Calculations on the complex formed by a Cu interstitial defect and a Zr dopant on a Hf site in monoclinic HfO$_{2}$ (charge +2, spin 1/2, about C1 symmetry, nucleus: O with 1 Cu at 1.90 Å and 3 Hf at 2.14 to 2.20 Å, 1.9 Å from the atom with the most spin, the higher in isotropic coupling's size of 2 such) with hybrid DFT (HSE06) yield an integrated p spin density inside the atomic PAW sphere of 0.077 electrons.
With hybrid DFT (HSE06), we obtain for a K dopant on a Ga site in beta-Ga$_{2}$O$_{3}$ (charge +1, spin 3/2, on the Ga site with 4 O at a mean 1.84 Å, about C1 symmetry, nucleus: O with 3 Ga at 1.86 to 1.99 Å, 5.31 Å from the atom with the most spin) (remark: a lower, rearranged state exists) an integrated p spin density inside the atomic PAW sphere of 0.261 electrons.